Simulation summary

## SiH(NMe2)3 adsorbed on bare rutile SnO2(110), coverage 0.78 per nm², intact
r2SCAN+rVV10 results
remark: at best metastable, as a reacted form is lower in r2SCAN+rVV10
surface deformation energy: 0.74 eV
adsorbate distortion energy: 1.06 eV
interaction term of the adsorption energy, with adsorbate and surface in their deformed geometries: -4.30 eV
Ec^nl contribution to E_ads: -0.86 eV

## perovskite CaTiO3:Zr (6 Zr_Ti per 8 f.u.), one quasi-random cell, stress-free, space group P21, pseudocubic axes a ≤ b ≤ c
PBEsol results
remark: the same calculation in r2SCAN+rVV10 missed its lab check; the cell is polar, so this may be a frozen ferroelectric's response
soft phonon frequency for polarization along a: 123 cm⁻¹
soft phonon frequency for polarization along b: 118 cm⁻¹
soft phonon frequency for polarization along c: 70 cm⁻¹
soft-mode fraction of the ionic dielectric constant along a: 0.17
soft-mode fraction of the ionic dielectric constant along b: 0.21
relative weight of the soft mode in the phonon part of the permittivity (E ∥ c): 0.16

## amorphous oxide with a metal composition of In:Ga:Zn = 1:3:2, O atom (bonded to 2 Ga and 1 Zn; 3.71 Å from the defect) at interstitial H (charge -1; as H on metal; nearest metals Zn at 1.6 Å, Ga at 1.8 Å, Zn at 2.8 Å, Zn at 2.9 Å and Ga at 2.9 Å)
r²SCAN results
remark: such values missed their lab check; a learned potential made the glass; usually not the lowest form at this charge
¹⁷O quadrupolar coupling constant C_Q: 5.88 MHz
quadrupolar asymmetry parameter ηQ: 0.77

## gas-phase bond fission of SbOCl3 yielding SbCl3 + O
ωB97M-V//ωB97X-D3(BJ) results
remark: not checked against measurements
energy required to break the bond at T = 0 K: 2.18 eV

## single Re atom on freestanding pristine monolayer 1H-MoS2
HSE06+rVV10 on r2SCAN+rVV10 geometries results
remark: the same calculation in r2SCAN+rVV10 missed its lab check; a second code binds it more weakly; a lower state that displaces an atom of the sheet isn't counted
adsorption energy at the most stable site, relative to the isolated atom (positive = bound): 2.40 eV

## a-InGaZnO4 at a low density of 4.75 g/cm³, O atom (bonded to 2 In and 1 Ga; 3.37 Å from the defect) at interstitial H (charge +1; as a hydroxyl; nearest metals Ga at 2.5 Å, In at 2.8 Å, In at 2.9 Å, In at 3.0 Å and In at 3.0 Å)
r²SCAN results
remark: such values missed their lab check; a learned potential made the glass; includes a lasting rearrangement of the glass
¹⁷O quadrupolar coupling constant C_Q: -4.06 MHz
quadrupolar asymmetry parameter ηQ: 0.65

## OH adsorbed on bare bixbyite Y2O3(111), coverage 0.52 per nm², intact
r2SCAN+rVV10 results
surface deformation energy: 1.94 eV
adsorbate distortion energy: 0.01 eV
interaction term of the adsorption energy, with adsorbate and surface in their deformed geometries: -4.45 eV
Ec^nl contribution to E_ads: -0.11 eV
ΔE_ZPE on adsorption: 0.12 eV
highest harmonic wavenumber of the adsorbate: 3827 cm⁻¹

## polar orthorhombic (Pca21) HfO2 with Sr on 6.25% of the cation sites and compensating vacancies on 3.12% of the O sites, with the dopants filling adjacent cation planes in turn, normal to the polar phase's c axis, stress-free, Hf30Sr2O62 cell, single domain, axis 1 the long one and 3 along the polarization as counted from fluorite
r²SCAN results
remark: not checked against measurements
piezoelectric coefficient e33: -1.10 C/m2
piezoelectric coefficient e31: -1.43 C/m2
piezoelectric coefficient e32: -1.95 C/m2
piezoelectric coefficient e15: -0.24 C/m2
piezoelectric coefficient e24: 0.50 C/m2

## the gas-phase dissociative electron attachment e⁻ + PH2Cl → PHCl⁻ + H
r2SCAN-D4//ωB97X-D3(BJ) results
remark: not checked against measurements
thermodynamic energy threshold E_thr at 0 K: 1.81 eV

## aqueous conversion of [Ni(NO3)3(H2O)3]⁻ (octahedral, triplet, ligand bound by 3 O) to [Ni(NO3)3(H2O)2]⁻ (octahedral, triplet, ligand bound by 4 O), balanced by liquid water; ligand, in any protonation state: nitrate
ωB97M-V/SMD//B3LYP-D4 with no outer waters results
remark: not checked against measurements
ΔG°(25 °C): 3.2 kJ mol⁻¹

## dimer-reconstructed Si(100)-(2×1) surface with each dimer atom capped by one H, etch step (*Si)2(*SiH)SiH + H2O(g) → (*Si)2(*SiH)Si(OH) + H2(g) (H2O replacing H), 1.18 nm² cell
RPBE//r2SCAN+rVV10 results
remark: r2SCAN+rVV10 missed its lab check on barriers
intrinsic activation energy (relative to the adsorbed reactant): 1.60 eV
transition-state energy relative to the separated reactants: 1.71 eV
energy barrier of the back reaction from the adsorbed products: 2.02 eV
maximum energy climb along the path through desorption, from any state to a later one: 1.71 eV

## CH3NH2 on the Al-terminated (110) surface of Al3Ti
rev-vdW-DF2 results
minimum bond length from adsorbed-species nitrogen to surface aluminum: 2.08 Å
C–H bond length in the adsorbate: 1.10 Å
C–N bond length in the adsorbate: 1.49 Å
N–H bond length in the adsorbate: 1.03 Å

## dehydrated a-SiO2 (strained, exposed Si sites, 1.4 free OH nm⁻²), C atom (in C2H6N; bonded to 3 H and N; one of 2 alike) of reacted SiH(NMe2)3 (split into C4H13N2Si (on O) and C2H6N (on Si)), coverage 0.69 per nm²
HSE06 ΔSCF on r2SCAN+rVV10 geometries results
remark: its lab check passed, but had no case like this; one small patch, and a learned potential made the glass; the surface is metastable, as it has a lower form; other products may be lower
binding energy Eb of the carbon 1s level with respect to the vacuum level of the surface without adsorbates (calibrated to one measured line): 291.59 eV

## interstitial hydrogen near the interface between amorphous ZrO2 and the underlying amorphous SiO2, 0.8 Å into the amorphous SiO2 from interface 1, bonded to 1 O at charge +1, bonded to 1 Zr at charge -1
TASK results
remark: one site in one model; shallow levels aren't counted; includes a wider rearrangement of the stack; its depth differs with its charge
energetically favored charge state with the Fermi level at the top of the valence band of amorphous ZrO2: 1 e
defect charge state with the Fermi level at the conduction band edge of amorphous ZrO2: -1 e

## reaction MoO2(CH3C(O)CC(CH3)O)(acac)* → MoO2(acac)* + CH3C(O)CC(CH3)O* on Mo(110), acac: acetylacetonate
harmonic transition-state theory on optB88-vdW//rev-vdW-DF2 results
remark: the same calculation in rev-vdW-DF2 missed its lab check on barriers; the barrier may be too low, as DFT didn't follow the whole path; the barrier may be far too high, as the path may not begin at the reactant's lowest pose
300 °C reverse rate constant per site at unit coverages, log10(k/s⁻¹): 0.7

## cubic tantalum carbide (space group Fm-3m, #225), interstitial O atom (O_i), most stable site, O next to 1 C, O taken from H2O with release of H2
r²SCAN results
remark: not checked against measurements
E_sol (no ZPE): 4.48 eV
solution energy E_sol including zero-point energy: 4.29 eV